O2BrF [Cc, monoclinic], at 3 GPa / r2SCAN+D3(BJ) / V/N: 14.0 Å3/atom
LaZnGa3 [I-4m2] / GGA-PBEsol / V/N: 19.4 Å3/atom
Pt2RhCoAl4 intermetallic [Cmmm, orthorhombic] / GGA-PBEsol / lowest ω_opt(Γ) (< 0 if imaginary): 72.42 1/cm
IrNi3Cu3 intermetallic [I4mm, tetragonal] / MACE-MPA-0 (machine-learned potential) (remark: without LO-TO splitting) / highest optical phonon frequency at Γ: 258 1/cm